{"compound": "Ti substituting for Ni at the (110) twin boundary in MnP-type NiSi", "system": "one solute atom per 0.68 nm²", "method": "DFT-r2SCAN", "remark": "not checked against measurements; the fracture surfaces are metastable", "Rice-Wang strengthening energy per solute atom (positive = strengthening, negative = embrittling), solute left at its as-cleaved site [eV]": -0.20, "solute-induced change in work of separation, without solute migration to a more stable surface site [J m-2]": -0.05}
{"compound": "β-Ga2O3", "space_group": "C2/m, #12", "system": "(Mg_Ga + Zn_Ga) complex, charge -1, spin 1/2, on the Ga site with 4 O at a mean 1.84 Å and the Ga site with 6 O at a mean 2.00 Å, about C1 symmetry, nucleus: Ga with 4 O at 1.83 to 1.87 Å, 3.36 Å from the atom with the most spin", "method": "DFT-HSE06", "remark": "the isotropic part lacks core polarization", "isotropic hf interaction constant a of ⁶⁹Ga [MHz]": -14.4, "dipolar hyperfine coupling T(⁶⁹Ga) (A∥ = A_iso + 2T) [MHz]": 0.45}
{"compound": "CH3C(O)2CHC(O)O* → CH3C(O)2CHCO* + O* on Rh(100)", "method": "RPBE//rev-vdW-DF2", "E_a from the adsorbed reactant [eV]": 1.03}
{"compound": "ferroelectric orthorhombic HfO2", "system": "(C_O + Si_Hf) complex, charge +1, at a 4-fold site of O, C1 symmetry, local vibrational mode: the 2nd highest of 4, mainly a stretch of O-Si", "method": "DFT-r2SCAN", "fractional contribution to the mode's kinetic energy from the larger contributor of 2 oxygen atoms 1.66 Å from the defect's silicon": 0.50, "fraction of the mode's kinetic energy localized on the defect's Si atom": 0.30, "fraction of the mode's kinetic energy on an O atom 1.66 Å from the defect's Si (smaller fraction of 2 such atoms)": 0.09, "fraction of the mode's kinetic energy localized on the defect's C atom": 0.03}
{"compound": "fluorinated monoclinic ZrO2(-111), with 18.0 F per nm²", "system": "top Zr atom (originally bonded to 6 F; already out on the surface, 6.4 Å from its lattice site) carrying 1 Cl (the surface has 1 F fewer), in a rebuilt form of the surface, 1.33 nm² cell", "method": "r2SCAN+rVV10", "remark": "the surface has many rebuilt forms, and lower ones may exist; the surface is metastable, as it has a lower form", "atomic charge of Zr from Bader analysis [e]": 2.74, "outward shift of the Zr atom [Å]": 0.00, "shortest Zr–surface bond length [Å]": 2.20, "remaining back-bond count of the Zr atom to the surface": 3}
{"compound": "pristine (110) facet of rutile-type TiO2", "system": "surface Ti atom (bonded to 5 O, and to O of the adsorbate; 1.2 Å below the adsorbate-free surface's top heavy atom; one of 2 alike) beside reacted acetylacetone (enol) (split into C5H7O2 (on Ti) and H (on O)), θ = 0.87 nm⁻²", "method": "HSE06 ΔSCF on r2SCAN+rVV10 geometries", "remark": "other products may be lower; less sure, as electrons probably drifted into a level that the hole pulls down; less sure for a transition metal in a compound", "Ti 2p3/2 BE shift from the substrate signal [eV]": 0.25}
{"compound": "α-cristobalite SiO2(101) with 4.9 single silanols per nm²", "system": "reaction O-As(NMe2)2* + H2O → O-As(NMe2)(OH)* + HNMe2 (co-reactant's ligand exchange; following O-H* + As(NMe2)3 → O-As(NMe2)2* + HNMe2; the grafted As is bonded to one O of the surface), 1.63 nm² cell", "method": "HSE06-D3(BJ)//r2SCAN+rVV10 with a CCSD(T) cluster correction", "remark": "not checked against measurements", "reactant adsorption energy (negative if bound) [eV]": -0.73, "E_rxn (non-interacting reactants to non-interacting products) [eV]": 0.12, "reaction energy from isolated reactants to adsorbed products (before desorption) [eV]": 0.50}
{"compound": "Si(001)-2×1 with all other surface sites capped by H", "system": "band of the symmetric Si-H stretch of SiH3 bonded to Si (one mode per cell) at the reacting site after the step Si2H6(g) → SiH3* + SiH3* (at the two atoms of one dimer (bare Si and bare C)), simulation cell of 2.4 nm²", "method": "rev-vdW-DF2", "remark": "the product may have lower forms", "harmonic frequency ω [cm⁻¹]": 2116}
{"compound": "cubic Y2O3", "space_group": "Ia-3, #206", "system": "point defect Ni_Y, 6-coordinate Y site, mean Y–O bond length 2.28 Å, spin-only moments 2 μB (charge -1) and 1 μB (charge -2), charge -2 in a higher-lying local minimum", "method": "DD-r2SCAN", "remark": "one vibration describes it poorly; from an extrapolated curve; such values missed their lab check", "S (q = -2, from the q = -1 geometry)": 83}
{"compound": "the aqueous conversion of [Zr(C6H5O)(OH)(H2O)6]²⁺ (dodecahedral, singlet, ligand bound by 1 phenolic O) to [Zr(C6H5O)(OH)(H2O)5]²⁺ (pentagonal bipyramidal, singlet, ligand bound by 1 phenolic O)", "system": "balanced by liquid water; ligand, in any protonation state: phenolate", "method": "ωB97M-V/SMD//B3LYP-D4 with no outer waters", "remark": "not checked against measurements", "change in standard Gibbs free energy at 25 °C [kJ mol⁻¹]": 11.9}
{"compound": "the reactant complex of the gas-phase abstraction Sb(N(CH3)2)3 + OH → Sb(CH3NCH2)(N(CH3)2)2 + H2O", "system": "doublet", "method": "ωB97X-D3(BJ)", "C-H bond length (bond that breaks during the reaction) [Å]": 1.10, "Mayer bond order of the reaction's scissile C–H bond": 0.95, "O-H internuclear distance for the bond formed in going from reactants to products [Å]": 2.52, "Mayer bond order of the new O–H bond made by the reaction": 0.00}
{"compound": "supported Zn_5 cluster on bare GaAs(110)", "system": "most stable configuration found, no reaction with the surface", "method": "rev-vdW-DF2", "remark": "the same calculation in r2SCAN+rVV10 missed its lab check; a cluster changed between flat and heaped in this method; the flat form isn't level", "E_b = [n E_adatom/slab − E_cluster/slab − (n − 1) E_slab]/n [eV]": 0.01, "energy per atom above the bulk-metal reference [eV]": 0.42, "per-atom atomization energy of the supported cluster, to free atoms and the bare surface [eV]": 0.68, "splitting energy into 3-atom + 2-atom adsorbed clusters [eV]": 0.10}
{"compound": "Ir", "space_group": "Fm-3m, #225", "system": "(111) cleavage with Re replacing Ir atoms at the fracture plane, Re at the cleaved surface after relaxation, Re areal density 3.91 nm⁻², i.e. 1 per 4 in-plane primitive cells, uncharged cell, interlayer spacing 2.22 Å at the cut", "method": "DFT-r2SCAN", "Re Bader charge [e]": 0.67, "shortest rhenium-iridium distance [Å]": 2.62, "Re height above the topmost host atom [Å]": -0.06}
{"compound": "gaseous ZrF4(thf)", "system": "name: tetrafluoro(tetrahydrofuran)zirconium", "method": "G0W0@ωB97X-D3(BJ)//ωB97X-D3(BJ)", "remark": "not checked against measurements", "vertical ionization energy from occupied level 7 (counted from the HOMO, degenerate levels as one) [eV]": 14.3, "vertical ionization energy from occupied level 8 (counted from the HOMO, degenerate levels as one) [eV]": 15.0, "vertical ionization energy from occupied level 9 (counted from the HOMO, degenerate levels as one) [eV]": 15.4, "vertical ionization energy from occupied level 10 (counted from the HOMO, degenerate levels as one) [eV]": 15.5, "vertical ionization energy from occupied level 11 (counted from the HOMO, degenerate levels as one) [eV]": 16.0, "vertical ionization energy from occupied level 12 (counted from the HOMO, degenerate levels as one) [eV]": 16.3}
{"compound": "HfO2:(Sr,Ta) in the polar Pca2₁ phase, on 3.12% and 6.25% of cation sites respectively", "system": "zero stress, single Hf29Ta2SrO64 SQS, single domain, axis 1 ∥ long axis, axis 3 ∥ P (fluorite reference)", "method": "DFT-PBEsol", "remark": "not checked against measurements", "piezoelectric constant e33 [C/m²]": -1.33, "piezoelectric constant e31 [C/m²]": -1.66, "piezoelectric constant e32 [C/m²]": -1.40, "piezoelectric constant e15 [C/m²]": -0.21, "piezoelectric constant e24 [C/m²]": 0.73}
{"compound": "TiN(111) with NH adsorbed at 100% of the lattice positions that the next N atoms would occupy", "system": "surface N atom (bonded to H and 3 Ti, and to Si of the adsorbate; donating an H bond to I; 0.2 Å above the adsorbate-free surface's top heavy atom; one of 2 alike) beside reacted SiH2I2 (split into SiH2 (on N) and 2 × I (with no bond to the surface)), θ = 1.08 nm⁻²", "method": "r2SCAN+rVV10", "remark": "an idealized termination; other products may be lower", "d(N–H) [Å]": 1.06, "smallest bond length d(N–Ti) [Å]": 2.13, "longest N-Ti bond distance [Å]": 2.34, "substrate–adsorbate bond distance d(N–Si) [Å]": 1.79, "H···I distance of the donated hydrogen bond [Å]": 2.45}